Simulation summary

a collision-limit estimate on ωB97M-V//PBE0-D3(BJ) gives the gas-phase reaction [AlCl2(OH)]2 → 2 AlCl2(OH) (remark: not checked against measurements) a log10(k∞,max/s⁻¹) at 200 °C of -8.8, a log10(k∞,max/s⁻¹) at 300 °C of -3.7 and a log10(k∞,max/s⁻¹) at 400 °C of -0.1.

a collision-limit estimate on ωB97M-V//PBE0-D3(BJ) gives the gas-phase reaction As(vinyl)3 → As(vinyl)2 + vinyl (remark: not checked against measurements) a log10(k∞,max/s⁻¹) at 200 °C of -12.0, a log10(k∞,max/s⁻¹) at 300 °C of -6.6 and a log10(k∞,max/s⁻¹) at 400 °C of -2.8.

a collision-limit estimate on ωB97M-V//PBE0-D3(BJ) gives the gas-phase reaction RuF4 → RuF3 + F (remark: not checked against measurements) a log10(k∞,max/s⁻¹) at 200 °C of -18.3, a log10(k∞,max/s⁻¹) at 300 °C of -12.1 and a log10(k∞,max/s⁻¹) at 400 °C of -7.7.

a collision-limit estimate on ωB97M(2)//PBE0-D3(BJ) gives the gas-phase reaction SnMe3Cl → SnMe3 + Cl (remark: not checked against measurements) a log10(k∞,max/s⁻¹) at 200 °C of -29.2, a log10(k∞,max/s⁻¹) at 300 °C of -21.2 and a log10(k∞,max/s⁻¹) at 400 °C of -15.5.